Calculated properties

Formula; Space group; System; Functional; Surface energy [J/m²]
Rh2Zr4N(311); Fd-3m, #227; -; DFT-PBEsol; 2.20
HfSeS; P3m1; (0001) surface; r2SCAN+D4; 0.11
AgPt7(110); Fm-3m, #225; -; DFT-r2SCAN; 1.77
V6GeSi(201); Pm-3, #200; -; DFT-PBEsol; 2.68
La2CaS4(112); I-42d, #122; -; DFT-r2SCAN; 0.70
RhCd8In15Ge8As32; P1; (101) surface; r2SCAN+rVV10; 0.74
Ce2CoSb4; P-4m2; (101) surface; r2SCAN+rVV10; 1.02
Ga2AuAgTe2Se2(11-1); C2, #5; -; r2SCAN+rVV10; 0.36
Sn4Ag3Se8(001); C2/m, #12; -; r2SCAN+rVV10; 0.47
InMg2(10-11); P-62m, #189; -; DFT-r2SCAN; 0.61
Au2Pd5Sb(116); I4/mmm, #139; -; DFT-r2SCAN; 1.27
Ru2SrO6(10-12); P-31m, #162; -; DFT-r2SCAN; 0.94